Calculated properties

7-layer stack of BN in Ab Bc Ca Ab Bc Ca Ab stacking, stacking order: bottom → top, anions: uppercase by rev-vdW-DF2 with spin-orbit coupling (remark: not checked against measurements) => fraction of the CBM state localized on layer 4 from the bottom 7 %, fraction of the CBM state localized on layer 5 from the bottom 21 %, fraction of the CBM state localized on layer 6 from the bottom 39 %, fraction of the CBM state localized on layer 7 from the bottom 32 %